DFT results

| crystal | space group | theory | volume [Å³ per atom] |
|---|---|---|---|
| SnIn₂CdP₄ | I4̄ | r2SCAN+rVV10 | 25 |